Calculated properties

formula; system; theory; remark; Si 2p3/2 binding energy (referenced to the vacuum level of the adsorbate-free surface, calibrated to one measured line) [eV]
bare, unpassivated (1-102) surface of the α polymorph of Al2O3; Si atom (bonded to 3 C and Cl) of intact adsorbed SiMe3Cl, adsorbed at an areal density of 0.82/nm²; HSE06 ΔSCF on r2SCAN+rVV10 geometries; "its lab check passed, but had no case like this; at best metastable, as a reacted form is lower"; 106.98